Calculated properties

Formula, Symmetry, Case, Theory, Calculated energy band gap [eV], measured
anti-CdCl2-type Cs2O, R-3m, "(11-20) slab, 6.2-Å-thick slab", TPSS, 1.0, Cs2O (R-3m): band gap = 2.0 eV (n-type)